{"formula": "(10-10)-oriented hexagonal Y-Fe-Sn compound Y6FeSn2 surface", "sg": "P-62m, #189", "case": "20.9 Å thick layer", "xc": "vdW-DF2", "work function φ [eV]": 2.82}
{"formula": "(010)-oriented monoclinic indium aluminum arsenide InAl2As3 surface", "sg": "Cc, #9", "case": "18.5 Å thick layer", "xc": "DFT (PBEsol)", "valence band maximum below the vacuum level [eV]": 5.19}
{"formula": "W-Al compound W3Al8", "case": "(100) film, t_film ≈ 13 Å, surface ∥ parent {320}_tet, Co replacing the outermost Al", "xc": "DFT (r2SCAN)", "remark": "doubtful: the cell isn't fully relaxed", "magnetic moment per atom [μB per atom]": 0.12}
{"formula": "(010)-oriented monoclinic thallium bismuth selenide Tl5BiSe4 surface", "sg": "C2/m, #12", "case": "8.6 Å thick layer", "xc": "SCAN+rVV10", "CBM depth below vacuum [eV]": 3.64}